With optB86b-vdW on r2SCAN geometries, we obtain for Au diffusion by exchange with a vacancy in rhodium silicide [Pnma] (Rh-site species + V_Rh pair, cell setting with b < a < c) (remark: the same calculation in r2SCAN missed its lab check; an upper bound) an activation energy of diffusion at a fixed vacancy concentration of 2.63 eV.
Calculations on a Si atom (bonded to 3 Si at 2.36 to 2.51 Å; 2.1 Å from the defect's centre; 8.9 Å into the Si from the interface) at a Si vacancy (charge 0; 8.6 Å into the Si from the interface) in a stack of SiO₂/Si(110) with HSE06 (remark: one small model of the interface) yield an intrinsic-atomic-orbital (IAO) charge of Si (ground state) of -0.02 e.
With harmonic transition-state theory on rev-vdW-DF2, we obtain for the reaction CH3CH(CH3)OH* → CH3CH(CH3)O* + H* on Mo(110) precovered with 2.7 CH2CHCH2 per nm² (1.12 nm² cell) (remark: this method missed its lab check on clean surfaces' barriers; the barrier may be too high, as the path starts above the reactants' lowest state; any barrier to entering the layer is left out; may be too fast, as any rise to the separated fragments isn't counted) a log10 of the reaction probability per collision from the gas (300 °C, if the layer doesn't block it) of -1.1.
With ωB97M-V//ωB97X-D3(BJ), we obtain for gaseous GaCp3 (name: tris(cyclopentadienyl)gallium) a change in the cation's energy on relaxing from the neutral's geometry (the cation is rearranged) of -0.59 eV.
Calculations on an O atom (bonded to 4 In; to 3 In without the defect; 2.77 Å from the defect) at an O vacancy with one H 2.3 Å away (charge -1; as H on metal; the missing O was bonded to 3 In; the metals nearest to the vacant site are In at 1.3 Å, In at 2.0 Å, In at 2.5 Å, In at 3.7 Å and In at 3.8 Å) in amorphous oxide of In and Ga in the atomic ratio 3:1 with LAK on r2SCAN geometries (remark: such values missed their lab check; a learned potential made the glass; the structure isn't a minimum in HSE06; it may ionize in a larger cell; metals trap two of the electrons, and in HSE06 such forms are almost never as stable as charge +1) yield a quadrupole coupling C_Q of ¹⁷O of 1.53 MHz.
Calculations on the reaction Ru(acac)2(CO)2* → Ru(acac)2(CO)* + CO* on Al-terminated RuAl(100) precovered with 2.5 CH3 per nm² (1.61 nm² cell, acac: acetylacetonate) with rev-vdW-DF2 (remark: this method missed its lab check on clean surfaces' barriers) yield an activation barrier from the adsorbed reactant of 0.87 eV.
With r2SCAN+rVV10, we obtain for a freestanding anatase (I41/amd) TiO₂ (101) slab with 6 cation layers (2×1 in-plane supercell, bare slab, 1 Sr replacing Ti plus 1 O vacancy in a 39 Å² cell, dopants in the topmost cation layer) (remark: not checked against measurements; includes a lasting rearrangement of the host) a solution energy (taking up rock-salt SrO and giving off rutile TiO2) of -0.076 eV per Sr and a change on doping in the vacuum-level step (face near the dopants minus far face) of -2.02 eV.
Calculations on the aqueous cleavage of the Si-O bond of Si(OSi(OH)3)F2-OSi(OH)3 (a cluster model of SiO2) by HF2⁻ (3 added explicit waters, c(etchant) = 1 mol/L, along the associative path) with ωB97M-V/SMD//B3LYP-D4 (remark: this method missed its lab check) yield a Gibbs energy barrier at 25 °C (largest rise from the reactants or any minimum reached first) of 27.2 kJ/mol, a log10 of the Eyring rate per bond in s⁻¹ (25 °C, 1 mol/L of etchant) of 8.0 and a log10 of the second-order Eyring rate constant per bond in L mol⁻¹ s⁻¹ (25 °C, dilute limit) of 9.6.
With r2SCAN+rVV10, we obtain for the reaction Zn-O + CH3OH → Zn-OCH3 + H-O of one molecule with one Zn-O bond in amorphous-phase InGaZnO₄ (one scissile bond (1.97 Å, chosen for a low TS), attacked Zn center bound to 4 O, leaving-group O to 2 Zn and 2 In at 84°, 113° and 166° to the scissile bond) (remark: barely checked against measurements; a learned potential made the glass; other bonds change too; probably about 0.2 eV too low, to judge by coupled cluster on molecules; the search is unsure in glasses with a metal; the highest of 2 saddles; includes the molecule's move from another atom, where it may react more easily; a higher saddle may lie on the way) an activation barrier (from the molecule's lowest state beside the bond) of 0.01 eV.
Calculations on the removal of one surface atom as CCl2(g) on diamond(100)-(2×1), with one H on each dimer atom, after replacing 4.0 H per nm² by Cl (1.01 nm² cell) with RPBE//r2SCAN+rVV10 (remark: not checked against measurements; an upper bound) yield a removal energy (at the easiest site found, with any ligands taken from the surface) of 7.80 eV.
Calculations on Ce incorporated on the Ge sublattice in zincblende GeSi with DD-RSH-CAM (remark: a charge may not be stable; not converged with the cell's size; not checked against measurements) yield a zero phonon line (electron capture at charge 0) of 0.64 eV, a relaxation energy (electron capture at charge 0) of 0.22 eV, a mean phonon energy (electron capture at charge 0) of 22 meV, a lower bound on the Huang Rhys factor (electron capture at charge 0) of 10.0, a classical barrier to nonradiative capture (electron capture at charge 0) of 0.20 eV and an emission peak if radiative (electron capture at charge 0) of 0.42 eV.
With rev-vdW-DF2, we obtain for CH₃Cl* → CH₃* + Cl* on Rh(100) (remark: this method missed its lab check) an activation barrier from the adsorbed reactant of 0.65 eV and an energy of the transition state relative to the gas-phase reactant of 0.00 eV.
With RPBE//rev-vdW-DF2, we obtain for Mo(CO)4 adsorbed on Mo/Si-terminated tetragonal MoSi2(110) (remark: the same calculation in rev-vdW-DF2 missed its lab check; a ligand is bound by another atom than usual) a formation energy (against Mo(s), CH4(g), H2O(g) and H2(g)) of 6.96 eV.
Calculations on a Ga atom (bonded to 3 C, and to O of the surface) of intact adsorbed GaMe3 on OH/H-terminated AlN(101̄0) (one OH on each top-layer Al, one H on each top-layer N) (coverage = 1.08/nm2) with r2SCAN ΔSCF on r2SCAN+rVV10 geometries (remark: its lab check passed, but had no case like this; the surface is metastable, as it has a lower form; its calibration, in a metal, may not carry over) yield a core-level Ga 2p3/2 binding energy (from the vacuum level of the adsorbate-free surface, calibrated to one measured line) of 1121.02 eV.
Calculations on PH₃ on GaN(101̄0) with each top-layer Ga capped by one F and each top-layer N by one H (intact molecule, surface coverage 1.01 nm^-2) with rev-vdW-DF2//r2SCAN+rVV10 (remark: not checked against measurements) yield an adsorption energy (negative if bound) of -0.38 eV.
With PBE0-D3(BJ)/SMD//B3LYP-D4, we obtain for aqueous-phase scission of the silicon–germanium bond in SiH(GeH₃)₂-GeH₃ (a molecular model for SiGe) by the NH₂O⁻ ion (3 added explicit waters, c(etchant) = 1 mol/L, along the associative path) (remark: this method missed its lab check) a Gibbs energy of the reactant complex relative to the separated reactants (25 °C) of 27.7 kJ/mol, a Gibbs energy of the first intermediate relative to the separated reactants (adduct, 25 °C) of 10.9 kJ/mol, a Gibbs energy of the second intermediate relative to the separated reactants (with the bond broken and a new group on the center, 25 °C) of 32.8 kJ/mol, a Gibbs energy of the third transition state relative to the separated reactants (H transfer, 25 °C) of 72.4 kJ/mol and a Gibbs energy of the product complex relative to the separated reactants (25 °C) of -19.7 kJ/mol.